{"compound": "Ag4Sn2S2TeSe3", "space_group": "P1", "method": "HSE06", "remark": "doubtful: it includes the strain energy of another functional's geometry", "energy of mixing from Ag2SnSSe2 and Ag2SnSTe2 in the Cmc21 structure [meV/atom]": 2.135}